Calculated properties

interstitial H near the interface of nitrided SiO2 on 4H-SiC(11-20), 1.5 Å into the 4H-SiC from interface 2, bonded to 1 N at charge +1, bonded to 2 Si at charge -1; HSE06 (remark: one site in one model; a metastable level; its depth differs with its charge; this method missed its lab check); 0/-1 CTL referenced to the 4H-SiC VBM: 2.06 eV; E_CBM − ε(0/-1) in 4H-SiC: 1.08 eV; Et − Ev (0/-1), a-SiO2: 4.65 eV; conduction band minimum of amorphous SiO2 minus the (0/-1) charge transition level: 2.82 eV
O vacancy near the Al2O3/4H-SiC(0001) interface, 3.1 Å into the amorphous Al2O3 from interface 2, the C face, (000-1), of 4H-SiC against Al2O3, at a site bonded to 3 Al; TASK (remark: one site in one model; a nearby site is lower; a lower state of another sort isn't counted; the same calculation in HSE06 missed its lab check); +1/0 CTL referenced to the 4H-SiC VBM: 1.43 eV